DFT results

When the elementary step TiI4* → TiI3* + I* at the N/Ti-terminated (100) surface of TiN is calculated with harmonic transition-state theory on optB88-vdW//rev-vdW-DF2 (remark: the same calculation in rev-vdW-DF2 missed its lab check on barriers; an adsorbed state has a lower form, perhaps behind a barrier; DFT didn't follow the whole path), the log10 of the rate constant of the forward reaction in s⁻¹ at 200 °C is 11.6, the log10 of the rate constant of the forward reaction in s⁻¹ at 300 °C is 11.7 and the log10 of the rate constant of the forward reaction in s⁻¹ at 400 °C is 11.7.
We ran PBEsol on r²SCAN+rVV10 geometries on a freestanding (010)-oriented HfO2 thin film 4 cation layers thick, cut from the ferroelectric orthorhombic Pca2_1 phase (polar axis c, in-plane lattice relaxed, with areas as cut, bare) (remark: not checked against measurements) and found that its surface formation energy (mean of both faces) is 1.9 J m⁻², its relative energy ΔE referenced to monoclinic P21/c bulk is 829.8 meV per cation, its E(parent bulk) − E(monoclinic P21/c bulk) is 60.0 meV per cation and its absolute value of the vacuum-level discontinuity across the film is 0.00 eV.
When tricarbonyl(1,3-cyclohexadiene)ruthenium adsorbed on amorphous TiO2 with 4.1 OH per nm² (1.46 nm² cell, gas at 10 Pa) is calculated with transition-state theory on r²SCAN+rVV10 (remark: not checked against measurements; one patch of a glass that a learned potential made), the log10(equilibrium coverage) of the molecularly adsorbed species at 250 °C, as a fraction of sites and with reactions neglected is -6.1.
When a Na-on-Ga substitution (NaGa) in β-Ga2O3 in No. 12 (charge -1, spin 1/2, on the Ga site with 6 O at a mean 2.00 Å, about C1 symmetry, nucleus: Ga with 6 O at 1.94 to 2.07 Å, 4.45 Å from the atom with the most spin) is calculated with PBEsol on HSE06 geometries (remark: the isotropic part lacks core polarization), the ⁶⁹Ga isotropic hyperfine coupling is -7.69 MHz and the ⁶⁹Ga anisotropic hyperfine parameter b (A∥ = a + 2b) is 0.93 MHz.
We ran DFT-r2SCAN on a Ga atom (bonded to 6 O; 3.25 Å from the defect) at an O vacancy holding two H (charge 0; as two H on metals; the missing O was bonded to 1 In and 2 Ga; nearest metals Ga at 1.8 Å, In at 2.1 Å, Ga at 2.9 Å, Ga at 3.0 Å and Ga at 3.3 Å) in amorphous indium gallium oxide with an atomic In:Ga ratio of 1:1 (remark: not checked against measurements; a learned potential made the glass; includes a lasting rearrangement of the glass; with the core hole its sign may differ) and found that its ΔEB(Ga 1s, initial state) with respect to the pristine-film Ga average is -0.19 eV and its initial-state ΔBE(Ga 1s) vs. the same atom without the defect is -0.10 eV.
When the gas-phase reaction IrCl3 + SiH4 → IrHCl2 + SiH3Cl is calculated with r²SCAN-D4//PBE0-D3(BJ) (remark: not checked against measurements), the heat of reaction at 298 K (ΔH, negative if exothermic) is -93.4 kJ/mol.
We ran r²SCAN+rVV10//rev-vdW-DF2 on the reaction 5 TaN(s) + (CH3)3CNH2(g) → Ta5N6(s) + 5/4 C(s) + 11/4 CH4(g) (remark: not checked against measurements) and found that its ΔE_elec of reaction is -1.36 eV, its ΔG at 200 °C with each gas at 1 bar is -2.74 eV, its ΔG at 300 °C with each gas at 1 bar is -2.97 eV and its ΔG at 400 °C with each gas at 1 bar is -3.19 eV.
When a N-on-O substitution (NO) in α-Al2O3 in No. 167 (charge +5, N relaxed off the site, like an interstitial beside a vacancy, no free-carrier scattering, 1e20 defects/cm³, averaged over directions) is calculated with PBEsol (partly with r²SCAN force constants) + T-matrix and Boltzmann transport (remark: the same calculation in r2SCAN missed its lab check on dopants that give free carriers; the defect's scattering is probably a little low), the lattice thermal conductivity at 300 K with defect scattering from force-constant changes only is 23.4 W/(m K).
When the 180° (110) wall between ferroelectric domains of Pca21 orthorhombic Hf0.75Zr0.25O2 (with the tetragonal pattern kept and the polar layers shifted by half a cell, cations ordered with one Zr in each 12-atom cell) is calculated with r²SCAN+rVV10 (remark: not checked against measurements), the change of P across the DW, with O remaining inside its cation tetrahedron is 108.0 μC cm⁻² and the expansion perpendicular to the domain wall is 9 pm.
We ran PBEsol ΔSCF on r²SCAN geometries on the mean line of the regular Zr atoms 3 to 5.5 Å from the metal in the amorphous ZrO2 in a stack of amorphous ZrO2 between Pt(111) electrodes (remark: one small model of the interface; the oxide's binding energies are probably too high) and found that its Zr 3d chemical shift with respect to ZrF4 vapour (solid's binding energy from the Fermi level, vapour's from the vacuum level) is -9.68 eV.
When the 15 O atoms (those within 4 Å of the defect) at an O vacancy holding one H (charge -1; as H on metal; the missing O was bonded to 3 In; nearest metals In at 1.8 Å, In at 2.0 Å, In at 2.5 Å, Zn at 2.6 Å and In at 3.6 Å) in amorphous multicomponent oxide with In, Ga and Zn cations in a mole ratio of 3:1:1 is calculated with DFT-r2SCAN (remark: not checked against measurements; a learned potential made the glass; metals trap two of the electrons, and in HSE06 such forms are almost never as stable as charge +1; without the cell's charged background, about 0.2 eV higher per unit of positive charge), the mean initial-state chemical shift in O 1s binding energy with respect to the same sites in the defect-free host is -0.10 eV.
We ran harmonic transition-state theory on rev-vdW-DF2 on the H-transfer step from adsorbed CH2CHCHCH to the Ru(10-15) surface, CH2CHCHCH* → CH2CHCCH* + H* (remark: this method missed its lab check on barriers) and found that its log10 of the rate constant of the forward reaction in s⁻¹ at 200 °C is 9.8, its log10 of the rate constant of the forward reaction in s⁻¹ at 300 °C is 10.3, its log10 of the rate constant of the forward reaction in s⁻¹ at 400 °C is 10.8 and its log10 of the reverse rate constant in s⁻¹ at 300 °C, per site at unit coverages is 5.6.
We ran ωB97M-V//ωB97X-D3(BJ) on the gas-phase dissociation CuCp(NMe3)⁻ (in loosely held pieces) → Cu(NMe3)⁻ (as loosely held pieces) + Cp (remark: not checked against measurements; the ion is at best metastable; a dipole-bound anion wouldn't show in this basis) and found that its energy of dissociation at 0 K is 2.05 eV.
When WCl6 on a distorted clean cubic TaN(100) surface (coverage 0.65 per nm², intact) is calculated with rev-vdW-DF2 (remark: the same calculation in r2SCAN+rVV10 missed its lab check; the thin slab distorts; the surface is metastable, as it has a lower form; at best metastable, as a reacted form is lower in r2SCAN+rVV10), the adsorption energy E_ads (negative = exothermic) is -4.91 eV.
When a Nb-on-Si substitution (NbSi) in β-Si3N4 in No. 176 (charge +1, no free-carrier scattering, 1e20 defects/cm³, averaged over directions) is calculated with r²SCAN + T-matrix and Boltzmann transport (remark: this method missed its lab check on dopants that give free carriers; may not be converged in the phonon mesh; this method makes the pure crystal's conductivity far too high), the lattice thermal conductivity κL at 300 K in the mass-only approximation for defect scattering is 102 W/(m K).
When the gas-phase reaction SbMe2(vinyl) → SbMe2 + vinyl is calculated with PBE0-D3(BJ), the r(Sb-C), leaving ligand, reactant geometry is 2.135 Å, the total bond order to the leaving ligand (Wiberg-Mayer analysis) is 0.92, the k_rel (relaxed force constant) of the bond undergoing dissociation is 225 N/m, the q_Bader(LG), reactant (LG = leaving group) is -0.40 e and the electronic dissociation energy to unrelaxed fragments is 305 kJ/mol.